Calculated properties

According to DFT-r2SCAN, Ca2Rh2Zn3Ga in Cm has a Ca 3d partial density of states at the Fermi level per eV per Ca atom of 0.26, a Rh 4d partial density of states at the Fermi level per eV per Rh atom of 0.34, a Zn 3d partial density of states at the Fermi level per eV per Zn atom of 0.008, a Ga 4s partial density of states at the Fermi level per eV per Ga atom of 0.063 and a Ga 4p partial density of states at the Fermi level per eV per Ga atom of 0.43.